Computed values

## CoTiN₂ (space group C2/m)
DFT (r2SCAN) results
bulk modulus K: 243 GPa

## Cu₂HfSe₃ (space group C2/m)
r²SCAN+rVV10 results
bulk modulus K: 59 GPa